Relaxed structures from a DFT study of Ni on Si's site at the perfect screw dislocation in Si (Fd-3m)

They can include metastable forms and reference structures, such as a clean host or a free molecule. Learned potentials proposed many of the starting structures, and made any amorphous part.

The defect in the dipole's cell (NiSi575, charge -2, net moment 0.1 μB), relaxed in r2SCAN:
576
Lattice="20.3435 -18.8596 1.9249 19.8426 18.8596 -1.9245 0 0 15.3992" pbc="T T T"
Si 28.892 9.811 -0.948
Si 13.276 8.975 -0.693
Si 26.658 9.067 -0.722
Si 13.276 6.617 -0.631
Si 15.498 9.777 -0.553
Si 24.409 13.005 -0.566
Si 17.76 5.876 -0.464
Si 24.437 5.927 -0.53
Si 19.979 6.683 -0.451
Si 19.969 9.04 -0.491
Si 22.192 9.844 -0.53
Si 15.491 12.135 -0.515
Si 22.184 12.202 -0.477
Si 17.711 12.935 -0.438
Si 17.791 3.521 -0.325
Si 17.681 15.291 -0.299
Si 19.897 16.104 -0.281
Si 13.573 -0.457 0.046
Si 15.738 0.362 -0.032
Si 39.04 0.378 0.028
Si 19.845 18.456 -0.033
Si 5.595 0.437 0.084
Si 28.796 0.505 0.308
Si 13.513 -2.815 0.359
Si 5.488 2.782 0.36
Si 34.52 3.463 0.4
Si 26.831 -2.703 0.478
Si 32.304 2.634 0.526
Si 11.325 -3.703 0.646
Si 7.719 3.508 0.607
Si 11.31 -6.022 0.721
Si 7.712 5.883 0.698
Si 29.128 -6.705 0.81
Si 30.017 6.661 0.856
Si 30.023 9.022 0.929
Si 9.926 6.656 1.041
Si 9.924 9.02 0.958
Si 9.057 -6.689 1.051
Si 31.333 -5.927 1.157
Si 27.77 5.981 1.184
Si 12.154 9.78 1.188
Si 25.545 9.846 1.248
Si 12.204 2.677 1.341
Si 27.764 3.655 1.268
Si 14.405 5.849 1.34
Si 25.543 12.211 1.31
Si 31.097 -3.593 1.424
Si 6.761 -2.67 1.385
Si 16.629 6.648 1.435
Si 23.323 6.707 1.407
Si 16.62 9.005 1.388
Si 23.316 9.064 1.378
Si 18.841 9.808 1.434
Si 14.367 12.922 1.396
Si 4.54 -3.491 1.51
Si 25.568 2.789 1.526
Si 14.423 3.489 1.485
Si 21.103 5.903 1.48
Si 18.83 12.164 1.48
Si 21.05 12.967 1.471
Si 33.4 -2.834 1.615
Si 10.287 -0.553 1.603
Si 18.917 2.734 1.633
Si 21.129 3.546 1.612
Si 21.018 15.322 1.615
Si 25.516 0.435 1.838
Si 33.415 -0.484 1.868
Si 23.352 -0.385 1.91
Si 35.653 0.339 1.94
Si 2.194 0.415 1.914
Si 12.407 0.353 1.88
Si 18.994 0.383 1.9
Si 16.787 -0.433 1.951
Si 6.676 -0.343 2.031
Si 19.15 -16.128 2.191
Si 21.364 -15.311 2.208
Si 21.307 -3.538 2.204
Si 16.842 -2.787 2.184
Si 23.526 -2.727 2.246
Si 21.349 -12.955 2.334
Si 19.099 -6.701 2.335
Si 21.318 -5.893 2.342
Si 14.628 -3.592 2.29
Si 35.64 2.689 2.279
Si 4.365 3.577 2.285
Si 16.882 -12.224 2.377
Si 23.568 -12.149 2.406
Si 16.88 -9.865 2.425
Si 23.573 -9.79 2.434
Si 19.103 -9.058 2.38
Si 14.638 -5.947 2.42
Si 28.17 -3.455 2.376
Si 14.658 -13.032 2.471
Si 25.804 -6.62 2.488
Si 10.157 -2.776 2.514
Si 12.415 -9.094 2.627
Si 25.792 -8.977 2.564
Si 12.422 -6.744 2.633
Si 28.031 -5.819 2.648
Si 31.157 3.468 2.57
Si 8.816 2.864 2.653
Si 31.154 5.835 2.706
Si 28.867 0.474 2.843
Si 8.711 0.557 2.931
Si 28.894 9.824 2.907
Si 7.934 -5.87 3.042
Si 11.058 5.852 3.033
Si 32.489 -6.726 3.098
Si 28.928 2.806 3.098
Si 7.947 -3.5 3.161
Si 11.063 3.485 3.176
Si 13.28 6.644 3.223
Si 26.666 6.706 3.163
Si 13.27 9.009 3.157
Si 26.664 9.066 3.151
Ni 30.144 -2.742 3.266
Si 24.44 5.928 3.329
Si 15.498 9.788 3.296
Si 22.188 9.837 3.317
Si 15.487 12.145 3.331
Si 24.405 12.995 3.273
Si 17.754 5.87 3.383
Si 19.974 6.677 3.395
Si 19.966 9.034 3.356
Si 22.181 12.195 3.37
Si 17.707 12.943 3.413
Si 34.675 -3.58 3.469
Si 3.387 -2.721 3.491
Si 15.563 2.698 3.467
Si 17.78 3.513 3.519
Si 24.461 3.574 3.451
Si 36.897 -2.784 3.561
Si 22.25 2.765 3.556
Si 17.675 15.3 3.55
Si 19.891 16.107 3.573
Si 26.795 -0.35 3.693
Si 3.24 -0.379 3.828
Si 36.863 -0.43 3.801
Si 15.61 0.355 3.825
Si 22.306 0.413 3.823
Si 39.073 0.383 3.845
Si 19.826 18.457 3.84
Si 13.385 -0.463 3.927
Si 20.113 -0.403 3.853
Si 32.438 0.324 3.918
Si 5.407 0.435 3.902
Si 22.497 -16.093 4.105
Si 18.019 -15.355 4.148
Si 17.968 -3.571 4.121
Si 20.182 -2.756 4.096
Si 24.751 -3.481 4.201
Si 13.496 -2.807 4.208
Si 5.476 2.795 4.21
Si 18.005 -12.995 4.281
Si 24.696 -12.926 4.332
Si 20.228 -12.183 4.268
Si 20.229 -9.823 4.306
Si 22.453 -9.014 4.344
Si 15.763 -6.729 4.332
Si 22.459 -6.652 4.287
Si 17.982 -5.926 4.253
Si 27.033 -2.672 4.262
Si 30.373 -0.704 4.288
Si 34.507 3.475 4.265
Si 13.539 -12.247 4.441
Si 15.761 -9.086 4.366
Si 24.687 -5.842 4.374
Si 32.283 2.662 4.416
Si 26.918 -12.136 4.499
Si 13.542 -9.893 4.505
Si 26.925 -9.776 4.506
Si 11.262 -3.529 4.461
Si 7.661 3.688 4.491
Si 29.162 -6.625 4.644
Si 11.269 -5.904 4.557
Si 7.675 6.01 4.56
Si 29.151 -8.996 4.74
Si 30.022 6.644 4.695
Si 9.928 9.05 4.796
Si 30.022 9.009 4.771
Si 9.052 -6.671 4.908
Si 9.925 6.687 4.879
Si 31.388 -5.859 4.956
Si 31.419 -3.481 4.983
Si 27.809 5.866 5.037
Si 12.147 9.829 5.039
Si 27.825 3.488 5.132
Si 25.53 9.867 5.094
Si 6.77 -2.701 5.205
Si 12.213 2.647 5.218
Si 14.405 5.836 5.184
Si 16.62 9.004 5.235
Si 23.309 9.065 5.228
Si 25.529 12.222 5.162
Si 4.546 -3.506 5.346
Si 14.431 3.472 5.338
Si 21.095 5.906 5.329
Si 16.628 6.644 5.284
Si 23.314 6.707 5.256
Si 18.843 9.807 5.281
Si 18.835 12.165 5.326
Si 14.372 12.93 5.252
Si 21.056 12.971 5.319
Si 33.621 -2.783 5.428
Si 25.59 2.775 5.372
Si 8.693 0.531 5.452
Si 18.908 2.736 5.477
Si 21.12 3.55 5.456
Si 21.029 15.328 5.46
Si 25.714 0.431 5.642
Si 6.574 -0.375 5.735
Si 23.486 -0.377 5.747
Si 33.676 -0.428 5.729
Si 18.974 0.384 5.723
Si 16.783 -0.436 5.752
Si 2.192 0.412 5.812
Si 35.837 0.379 5.79
Si 12.304 0.321 5.873
Si 19.165 -16.125 6.032
Si 21.335 -3.528 6.041
Si 16.836 -2.787 6.02
Si 21.377 -15.314 6.051
Si 14.624 -3.597 6.132
Si 23.569 -2.721 6.07
Si 35.682 2.715 6.119
Si 4.359 3.573 6.14
Si 21.359 -12.957 6.18
Si 16.882 -12.217 6.23
Si 19.106 -9.051 6.23
Si 19.107 -6.694 6.185
Si 21.329 -5.885 6.189
Si 14.659 -13.024 6.331
Si 23.578 -12.151 6.254
Si 16.883 -9.858 6.276
Si 23.577 -9.794 6.282
Si 25.808 -6.642 6.34
Si 14.637 -5.952 6.26
Si 12.409 -9.093 6.448
Si 25.804 -9.006 6.41
Si 12.412 -6.735 6.434
Si 28.072 -3.485 6.368
Si 8.823 2.756 6.358
Si 28.034 -5.849 6.52
Si 10.162 -2.884 6.507
Si 31.121 3.476 6.454
Si 31.136 5.845 6.565
Si 30.374 -0.547 6.749
Si 28.891 9.81 6.749
Si 10.27 -0.578 6.78
Si 7.916 -5.866 6.9
Si 30.311 -2.862 6.941
Si 11.041 5.854 6.869
Si 32.478 -6.658 6.952
Si 7.912 -3.5 7.041
Si 11.032 3.484 6.994
Si 26.655 6.715 6.961
Si 13.271 8.99 6.985
Si 26.657 9.066 6.971
Si 28.913 2.755 7.098
Si 13.274 6.629 7.057
Si 15.496 9.779 7.143
Si 24.407 13.004 7.133
Si 17.759 5.878 7.234
Si 24.438 5.921 7.167
Si 19.978 6.683 7.247
Si 19.967 9.041 7.209
Si 22.19 9.844 7.169
Si 15.491 12.137 7.179
Si 22.182 12.203 7.224
Si 34.717 -3.579 7.339
Si 3.407 -2.724 7.334
Si 15.579 2.705 7.324
Si 24.456 3.565 7.29
Si 17.712 12.936 7.261
Si 36.921 -2.778 7.435
Si 22.242 2.762 7.394
Si 17.79 3.523 7.372
Si 17.697 15.29 7.407
Si 19.907 16.104 7.424
Si 32.412 0.334 7.615
Si 22.299 0.408 7.62
Si 13.572 -0.457 7.744
Si 3.367 -0.379 7.686
Si 20.091 -0.405 7.674
Si 26.678 -0.37 7.7
Si 36.874 -0.428 7.702
Si 15.737 0.363 7.666
Si 39.063 0.388 7.723
Si 19.849 18.456 7.669
Si 5.594 0.437 7.782
Si 20.181 -2.756 7.928
Si 22.49 -16.093 7.965
Si 18.047 -15.332 7.991
Si 17.963 -3.565 7.961
Si 28.785 0.546 8.038
Si 18.02 -12.98 8.128
Si 20.238 -12.176 8.113
Si 22.451 -6.66 8.138
Si 17.976 -5.921 8.099
Si 24.67 -3.502 8.071
Si 13.51 -2.815 8.056
Si 5.487 2.782 8.058
Si 34.53 3.479 8.102
Si 24.694 -12.93 8.191
Si 20.233 -9.821 8.153
Si 15.757 -9.083 8.216
Si 22.453 -9.017 8.191
Si 15.756 -6.726 8.181
Si 24.675 -5.86 8.223
Si 26.894 -2.697 8.194
Si 32.314 2.658 8.234
Si 13.526 -12.233 8.294
Si 11.323 -3.703 8.344
Si 7.719 3.506 8.305
Si 26.909 -12.128 8.397
Si 13.528 -9.868 8.352
Si 26.915 -9.776 8.385
Si 11.309 -6.023 8.419
Si 7.712 5.881 8.396
Si 29.151 -6.664 8.516
Si 29.149 -9.027 8.602
Si 30.015 6.668 8.555
Si 30.023 9.027 8.627
Si 9.056 -6.689 8.749
Si 9.926 6.653 8.738
Si 9.924 9.016 8.655
Si 31.364 -5.893 8.874
Si 27.761 6.004 8.88
Si 12.159 9.762 8.881
Si 25.546 9.844 8.945
Si 31.36 -3.524 8.994
Si 12.202 2.678 9.036
Si 27.747 3.686 8.958
Si 14.403 5.852 9.03
Si 25.543 12.209 9.008
Si 6.756 -2.671 9.086
Si 16.627 6.649 9.133
Si 23.323 6.704 9.103
Si 16.615 9.007 9.088
Si 23.316 9.062 9.075
Si 18.838 9.808 9.134
Si 14.373 12.912 9.099
Si 4.535 -3.492 9.212
Si 25.563 2.793 9.227
Si 14.422 3.491 9.18
Si 21.102 5.901 9.178
Si 18.826 12.164 9.183
Si 21.046 12.967 9.174
Si 33.585 -2.799 9.264
Si 10.286 -0.554 9.303
Si 18.915 2.734 9.329
Si 21.128 3.544 9.307
Si 21.01 15.321 9.327
Si 33.485 -0.454 9.55
Si 25.502 0.433 9.531
Si 16.787 -0.433 9.647
Si 23.338 -0.382 9.607
Si 2.196 0.413 9.616
Si 12.406 0.353 9.578
Si 18.994 0.383 9.594
Si 35.705 0.362 9.635
Si 6.672 -0.345 9.731
Si 19.16 -16.12 9.888
Si 21.371 -15.306 9.906
Si 21.291 -3.54 9.893
Si 16.842 -2.786 9.875
Si 23.501 -2.725 9.929
Si 21.352 -12.951 10.033
Si 19.097 -6.7 10.032
Si 21.316 -5.894 10.037
Si 14.629 -3.591 9.985
Si 35.658 2.706 9.977
Si 4.362 3.57 9.985
Si 16.887 -12.217 10.077
Si 23.57 -12.149 10.104
Si 16.882 -9.86 10.124
Si 23.571 -9.791 10.133
Si 19.104 -9.056 10.077
Si 14.638 -5.946 10.117
Si 14.664 -13.02 10.171
Si 25.796 -6.628 10.197
Si 28.044 -3.492 10.25
Si 10.157 -2.777 10.213
Si 12.416 -9.091 10.325
Si 25.791 -8.984 10.266
Si 12.422 -6.742 10.331
Si 31.154 3.483 10.272
Si 28.031 -5.861 10.38
Si 8.814 2.86 10.351
Si 31.152 5.847 10.406
Si 28.792 0.565 10.54
Si 8.709 0.554 10.631
Si 28.894 9.826 10.607
Si 7.934 -5.87 10.742
Si 11.058 5.844 10.73
Si 32.504 -6.75 10.794
Si 28.903 2.871 10.801
Si 7.946 -3.5 10.861
Si 30.243 -2.773 10.932
Si 11.063 3.479 10.873
Si 13.282 6.632 10.921
Si 26.661 6.715 10.866
Si 13.271 8.993 10.857
Si 26.662 9.072 10.852
Si 24.437 5.932 11.028
Si 15.495 9.783 11.001
Si 22.188 9.836 11.015
Si 15.482 12.141 11.041
Si 24.406 12.993 10.972
Si 17.752 5.869 11.081
Si 19.974 6.675 11.093
Si 19.965 9.032 11.055
Si 22.181 12.193 11.069
Si 17.701 12.942 11.118
Si 34.702 -3.593 11.18
Si 3.382 -2.724 11.199
Si 15.561 2.699 11.164
Si 17.779 3.511 11.217
Si 24.453 3.577 11.151
Si 36.913 -2.787 11.274
Si 22.243 2.766 11.257
Si 17.651 15.296 11.278
Si 19.874 16.103 11.289
Si 26.755 -0.338 11.412
Si 3.236 -0.383 11.533
Si 20.104 -0.403 11.55
Si 36.873 -0.432 11.507
Si 15.611 0.355 11.522
Si 22.294 0.416 11.522
Si 19.819 18.453 11.549
Si 13.385 -0.463 11.625
Si 5.404 0.43 11.605
Si 32.491 0.353 11.587
Si 39.079 0.382 11.55
Si 22.495 -16.097 11.805
Si 18.033 -15.345 11.847
Si 17.957 -3.571 11.816
Si 20.166 -2.755 11.787
Si 24.635 -3.49 11.917
Si 13.5 -2.807 11.906
Si 30.371 -0.556 11.859
Si 5.472 2.789 11.911
Si 18.011 -12.988 11.981
Si 24.689 -12.936 12.032
Si 20.231 -12.181 11.968
Si 20.226 -9.824 12.005
Si 22.447 -9.02 12.043
Si 15.761 -6.728 12.03
Si 22.442 -6.661 11.987
Si 17.98 -5.926 11.951
Si 26.852 -2.669 12.024
Si 34.518 3.486 11.962
Si 13.54 -12.241 12.142
Si 15.762 -9.084 12.065
Si 24.663 -5.853 12.077
Si 32.295 2.679 12.107
Si 26.911 -12.155 12.199
Si 13.542 -9.888 12.205
Si 26.911 -9.8 12.207
Si 11.266 -3.528 12.16
Si 7.658 3.678 12.192
Si 11.271 -5.904 12.256
Si 7.669 5.996 12.262
Si 29.141 -6.689 12.371
Si 30.019 6.65 12.398
Si 29.139 -9.047 12.45
Si 9.924 9.015 12.505
Si 30.022 9.013 12.472
Si 9.054 -6.669 12.608
Si 9.922 6.66 12.582
Si 31.392 -6.026 12.702
Si 27.803 5.882 12.746
Si 31.389 -3.709 12.806
Si 27.813 3.507 12.847
Si 12.151 9.77 12.757
Si 25.531 9.868 12.798
Si 6.771 -2.703 12.906
Si 12.213 2.645 12.918
Si 14.405 5.834 12.887
Si 16.62 9 12.937
Si 23.31 9.066 12.927
Si 25.53 12.222 12.863
Si 4.548 -3.509 13.049
Si 14.432 3.47 13.038
Si 21.095 5.906 13.029
Si 16.629 6.64 12.985
Si 23.313 6.71 12.957
Si 18.844 9.805 12.981
Si 18.835 12.163 13.028
Si 14.356 12.917 12.963
Si 21.056 12.969 13.019
Si 33.571 -2.82 13.107
Si 25.577 2.789 13.077
Si 8.693 0.528 13.153
Si 18.906 2.736 13.177
Si 21.118 3.55 13.159
Si 21.029 15.326 13.163
Si 33.65 -0.461 13.421
Si 6.574 -0.377 13.436
Si 18.972 0.383 13.424
Si 25.685 0.446 13.358
Si 16.782 -0.436 13.452
Si 23.462 -0.373 13.452
Si 2.186 0.408 13.517
Si 35.816 0.355 13.488
Si 12.306 0.32 13.573
Si 19.165 -16.127 13.734
Si 21.286 -3.532 13.746
Si 16.836 -2.786 13.722
Si 21.377 -15.318 13.752
Si 14.625 -3.597 13.833
Si 23.496 -2.719 13.785
Si 35.672 2.698 13.818
Si 4.355 3.566 13.842
Si 21.355 -12.962 13.881
Si 16.885 -12.214 13.929
Si 19.103 -9.053 13.931
Si 19.099 -6.696 13.886
Si 21.317 -5.889 13.89
Si 14.663 -13.017 14.031
Si 23.573 -12.16 13.954
Si 16.882 -9.857 13.977
Si 23.567 -9.804 13.982
Si 25.784 -6.66 14.038
Si 14.638 -5.951 13.96
Si 12.41 -9.091 14.149
Si 25.792 -9.022 14.11
Si 12.414 -6.733 14.135
Si 27.993 -3.502 14.055
Si 8.823 2.751 14.06
Si 28.004 -5.873 14.222
Si 10.166 -2.885 14.206
Si 31.121 3.473 14.15
Si 31.136 5.844 14.264
Si 30.355 -0.62 14.379
Si 10.272 -0.579 14.479
Si 7.918 -5.866 14.601
Si 11.042 5.846 14.576
Si 32.487 -6.739 14.688
Si 7.917 -3.501 14.741
Si 30.229 -2.932 14.662
Si 11.032 3.478 14.698
Si 26.656 6.717 14.673
Si 28.916 2.734 14.791
Si 3.407 -2.724 15.034
Si 15.579 2.705 15.026
Si 24.453 3.573 14.998
Si 34.606 -3.592 15.076
Si 22.241 2.765 15.098
Si 36.845 -2.79 15.154
Si 32.379 0.301 15.295
Si 22.293 0.411 15.332
Si 3.369 -0.38 15.387
Si 20.087 -0.404 15.379
Si 26.666 -0.372 15.395
Si 36.843 -0.439 15.413
Si 20.171 -2.755 15.645
Si 22.485 -16.098 15.668
Si 18.039 -15.343 15.692
Si 17.956 -3.565 15.67
Si 18.014 -12.989 15.828
Si 20.233 -12.183 15.814
Si 22.44 -6.668 15.838
Si 17.975 -5.922 15.803
Si 24.625 -3.512 15.754
Si 24.687 -12.939 15.892
Si 20.227 -9.828 15.854
Si 15.756 -9.085 15.917
Si 22.447 -9.024 15.892
Si 15.755 -6.727 15.883
Si 24.659 -5.866 15.921
Si 13.525 -12.234 15.995
Si 26.901 -12.141 16.098
Si 13.527 -9.869 16.053
Si 26.902 -9.794 16.084
Si 29.134 -9.058 16.3
